First-principles data

HSE06 predicts that B20 osmium monosilicide has a bulk modulus in HSE06 of 246.9 GPa, a shear modulus in HSE06 of 105 GPa and a Young's modulus in HSE06 of 276 GPa.
HSE06 gives cadmium tin phosphide chalcopyrite a bulk modulus in HSE06 of 65.5 GPa, a shear modulus in HSE06 of 33 GPa and a Young's modulus in HSE06 of 84 GPa.
HSE06+D3 predicts that Cd2Se3Zn [Cmc21] has a bulk modulus in HSE06 of 61 GPa, a shear modulus in HSE06 of 19 GPa, a Young's modulus in HSE06 of 51 GPa, a mean sound speed of 2.036 km/s and a shear modulus of the softest plane and direction of 15.6 GPa.
HSE06+D3 predicts that Cd2SeTe2Zn [Cmc21] has a bulk modulus in HSE06 of 52 GPa, a shear modulus in HSE06 of 17 GPa, a Young's modulus in HSE06 of 46 GPa, a mean sound speed of 1.92 km/s and a shear modulus of the softest plane and direction of 13.8 GPa.
HSE06 gives BiEuO6Sr2 [P21/c] a bulk modulus in HSE06 of 127.5 GPa, a shear modulus in HSE06 of 64 GPa and a Young's modulus in HSE06 of 164 GPa.
HSE06 gives HO2Tl [Pmn21] a bulk modulus in HSE06 of 104.1 GPa, a shear modulus in HSE06 of 37 GPa and a Young's modulus in HSE06 of 99 GPa.
HSE06 predicts that AgCuS [Cmcm] (remark: relaxed again to a volume 8% larger than its try's) has a bulk modulus in HSE06 of 40.6 GPa, a shear modulus in HSE06 of 15 GPa and a Young's modulus in HSE06 of 39 GPa.
HSE06+D3 gives Cd2SeTe [P-4m2] a bulk modulus in HSE06 of 51 GPa, a shear modulus in HSE06 of 14 GPa, a Young's modulus in HSE06 of 39 GPa, a mean sound speed of 1.763 km/s and a shear modulus of the softest plane and direction of 8.2 GPa.